Calculated properties

## As2S2Se in R3m, on the lattice of Sb2S2Se
HSE06+D3(BJ) results
computed energy gap: 0.63 eV
observed: unstrained As2S2Se (amorphous): optical gap 2.1 eV

## CdOSrTe in P63mc
vdW-DF2 results
volume: 28.3 Å3/atom